Computed values

ReV [Pm$\bar{3}$m, No. 221]; PET-OMAD-S (machine-learned potential); atomic volume: 13.6 Å^3/atom
AlPt$_{5}$ [P4/mmm, No. 123]; HSE; lowest optical phonon frequency at Γ (imaginary shown as negative): 50.88 cm⁻¹